{"compound": "gas-phase reaction Al(CH3CH(CH3)O)I2 → AlHI2 + CH3C(CH3)O", "method": "r²SCAN-D4//PBE0-D3(BJ)", "remark": "not checked against measurements", "reaction enthalpy at 298 K [kJ/mol]": 180.5}
{"compound": "gas-phase reaction SeH(OEt) → Se + EtOH", "method": "ωB97M(2)//PBE0-D3(BJ)", "remark": "not checked against measurements", "reaction enthalpy at 298 K [kJ/mol]": 100.4}
{"compound": "the gas-phase reaction As(OEt)3 + HF → AsF(OEt)2 + EtOH", "method": "PBE0-D3(BJ)", "remark": "not checked against measurements", "reaction enthalpy at 298 K [kJ/mol]": -28.0, "ΔS(298 K, 1 bar) for the reaction [J/(mol K)]": 32}
{"compound": "gas-phase reaction SiBr3N(CH3)2 → SiBr2N(CH3)2 + Br", "method": "CCSD(T)//PBE0-D3(BJ)", "remark": "not checked against measurements", "reaction enthalpy at 298 K [kJ/mol]": 377.8}
{"compound": "the gas-phase reaction SiCl3(CH2CH2CH3) + cyclo[CH2SiH2CH2SiH2] → SiCl2(CH2CH2CH3)(CH2SiH2CH2SiH2Cl)", "system": "second reactant: a molecular model of a carbosilane ring of two Si; surface modeled: a low-k organosilicate", "method": "PBE0-D3(BJ)//ωB97X-D3(BJ)", "remark": "not checked against measurements", "enthalpy of reaction at 298 K [kJ/mol]": -105.7}
{"compound": "the gas-phase reaction SnMe3(NEtMe) → SnMe3(NHMe) + C2H4", "method": "ωB97M-V//PBE0-D3(BJ)", "remark": "not checked against measurements", "reaction enthalpy at 298 K [kJ/mol]": 79.8, "Gibbs free energy of reaction at 298 K and 1 bar [kJ/mol]": 27, "Gibbs free energy of reaction at 500 K and 1 bar [kJ/mol]": -9, "Gibbs free energy of reaction at 700 K and 1 bar [kJ/mol]": -44}
{"compound": "gas-phase reaction Ir(Me-amd)(CO)2 → Ir(CO)2 + Me-amd", "system": "Me-amd: N,N'-dimethylacetamidinate", "method": "ωB97M(2)//PBE0-D3(BJ)", "remark": "not checked against measurements; spin-orbit coupling is treated only roughly", "reaction enthalpy at 298 K [kJ/mol]": 440.4}
{"compound": "gas-phase NH₃ activation by RuCl₂(CO)₂ through oxidative addition to yield RuH(NH₂)Cl₂(CO)₂", "method": "CCSD(T)//ωB97X-D3(BJ)", "remark": "the same calculation in ωB97M-V missed its lab check on transition metals' reaction enthalpies", "enthalpy of reaction at 298 K [kJ/mol]": 35.9}
{"compound": "the gas-phase reaction Si(NiPr2)(OMe)3 → Si(NHiPr)(OMe)3 + propene", "method": "ωB97M(2)//PBE0-D3(BJ)", "remark": "not checked against measurements", "reaction enthalpy at 298 K [kJ/mol]": 64.3}
{"compound": "gas-phase protolysis CoCp(CO)2 + HI → CoI(CO)2 + CpH", "method": "PBE0-D3(BJ)//ωB97X-D3(BJ)", "remark": "the same calculation in ωB97M-V missed its lab check on transition metals' reaction enthalpies", "enthalpy of reaction at 298 K [kJ/mol]": 13.0}
{"compound": "gas-phase reaction SbH2(NiPr2) → SbH + HNiPr2", "method": "ωB97M(2)//PBE0-D3(BJ)", "remark": "not checked against measurements", "reaction enthalpy at 298 K [kJ/mol]": 68.3}
{"compound": "gas-phase reaction CH3C(CH3)NC(CH3)O → CH3C(CH3)NH + CH2CO", "method": "ωB97M-V//PBE0-D3(BJ)", "remark": "not checked against measurements", "reaction enthalpy at 298 K [kJ/mol]": 119.2}
{"compound": "gas-phase reaction Ru(chd)(CO)2 + Si(OH)(OSiH3)3 → RuH(OSi(OSiH3)3)(chd)(CO)2", "system": "second reactant: a molecular model of a lone silanol; surface modeled: silica; chd: 1,3-cyclohexadiene", "method": "PBE0-D3(BJ)//ωB97X-D3(BJ)", "remark": "not checked against measurements; the path may end in a higher isomer of the product", "enthalpy of reaction at 298 K [kJ/mol]": -29.9}
{"compound": "gas-phase reaction Al(dmap)(CH3)2 → Al(CH3)2 + dmap", "system": "dmap: 1-dimethylamino-2-propoxide", "method": "CCSD(T)//PBE0-D3(BJ)", "remark": "not checked against measurements", "reaction enthalpy at 298 K [kJ/mol]": 593.2}
{"compound": "the gas-phase reaction Al(CH3CH(CH2)CH3)2Cl → Al(CH3CH(CH2)CH3)(CH3CHCH2)Cl + CH3", "method": "ωB97M-V//PBE0-D3(BJ) in PySCF", "remark": "not checked against measurements", "reaction enthalpy at 298 K [kJ/mol]": 326.4}
{"compound": "the gas-phase reaction Zr(NHMe)(OMe)3 → ZrH(OMe)3 + HN=CH2", "method": "PBE0-D3(BJ)", "remark": "not checked against measurements", "reaction enthalpy at 298 K [kJ/mol]": 208.3, "ΔS(298 K, 1 bar) for the reaction [J/(mol K)]": 146}